Computed values

With r2SCAN+rVV10, we obtain for Na<sub>6</sub>Ge<sub>2</sub>Se<sub>7</sub> (C2/c) a bulk modulus of 24 GPa. Calculations on lead polonide (PbPo) (Fm-3m) with r2SCAN+rVV10 yield a bulk modulus of 42 GPa.